At the HSE06 level, In3GaBNP4 (space group Cm) shows an atomic volume of 19.1 Å^3/atom.
At the r2SCAN level, BeCdGe₂P₄ (space group I4̄) shows a formation energy of -0.21 eV/atom.
According to LDA+U, Mg₃MnSe₂Te₂ (space group R3m) (remark: not the ground state) has an average electron effective mass of 0.16 m₀.
According to LDA, Rb2ZnGeTe4 (space group I-42m) (remark: doubtful: the gap is so narrow that the bands may be inverted) has a harmonic average of the effective mass of holes over crystal directions of 0.621 m₀.